First-principles data

Calculations on NaKC2N2 (space group C2/c) with GGA-PBEsol yield an electron effective mass of 0.97 electron masses. With mTASK, we obtain for AgCaSrAs (space group F-43m) an electron effective mass of 0.18 electron masses.